First-principles data

Within harmonic transition-state theory on optB88-vdW//rev-vdW-DF2, the reaction HCHO* → CH2* + O* on Cu(111) (remark: the same calculation in rev-vdW-DF2 missed its lab check on barriers) is found to have a log10 k$_f$(200 °C) in s⁻¹ of -0.5, a log10 k$_f$(300 °C) in s⁻¹ of 1.8, a log10 k$_f$(400 °C) in s⁻¹ of 3.4, a log10(k$_{rev}$/s⁻¹) at 300 °C, per site at unit coverages of 5.5 and a log10 of the reactive sticking coefficient at 300 °C of -12.6.